First-principles data

gaseous SiH2(OMe)2⁺ (doublet, cation of: dimethoxysilane) was studied in ωB97X-D3(BJ), where its O-Si-O angle equals 108 degrees.